{"formula": "CdMgZnS3", "sg": "Pm", "xc": "HSE06 hybrid DFT", "remark": "doubtful: it includes the strain energy of another functional's geometry", "energy relative to the composition-weighted average of CdZn2S3 and CdMg2S3 in their R3m forms [meV per atom]": 3.284}